{"formula": "amorphous InGaZnO4", "case": "Zn atom (bonded to 5 O; 3.93 Å from the defect) at an O vacancy holding two H (charge +2; as one H on metal and a hydroxyl; the missing O was bonded to 1 In and 2 Ga; nearest metals Ga at 1.9 Å, Ga at 2.1 Å, In at 2.3 Å, Zn at 2.9 Å and Zn at 3.1 Å)", "xc": "LAK on r2SCAN geometries", "remark": "such values missed their lab check; a learned potential made the glass; includes a lasting rearrangement of the glass", "⁶⁷Zn C_Q [MHz]": 19.1}